- trigonal Zn6S5Se (P3m1), (0001) biaxial strain, ε_∥ = +1.5%, ε_⊥ = 0: Stillinger-Weber (force field) ΔE vs. the undeformed cell 4.928 meV/atom, mean biaxial stress (tension positive) 2.554 GPa
- B4 ZnO, -1% [11-20] uniaxial strain: PBE ΔE vs. the undeformed cell 0.484 meV/atom, stress along the uniaxial loading direction (positive for tension) -1.157 GPa
- NaReO4 (I41/a), +2.4% biaxial strain in the (001) plane: MACE-MPA-0 (machine-learned potential) ΔE vs. the undeformed cell 1.473 meV/atom, mean biaxial stress (tension positive) 0.668 GPa
- zinc-blende AlP, +2.4% (110) biaxial strain: PBE+D3(BJ) ΔE vs. the undeformed cell 12.89 meV/atom, mean biaxial stress (tension positive) 4.175 GPa
- gamma′-Cu3Al, -3% (001) biaxial strain: PET-OMat-S (machine-learned potential) ΔE vs. the undeformed cell 16.86 meV/atom, mean biaxial stress (tension positive) -7.859 GPa
- tetragonal Ga4N2PAs (I-42m), +3% (110) biaxial strain: PET-MAD-S 1.6 (machine-learned potential) ΔE vs. the undeformed cell 19.73 meV/atom, mean biaxial stress (tension positive) 6.200 GPa
- tetragonal BaFe2As2 (I4/mmm), -1% biaxial strain in the (001) plane: PET-MAD-S 1.6 (machine-learned potential) ΔE vs. the undeformed cell 1.641 meV/atom, mean biaxial stress (tension positive) -1.314 GPa
- hcp Ru (P63/mmc), -3.6% biaxial strain in the (11-20) plane: MACE-MPA-0 (machine-learned potential) ΔE vs. the undeformed cell 89.19 meV/atom, mean biaxial stress (tension positive) -29.11 GPa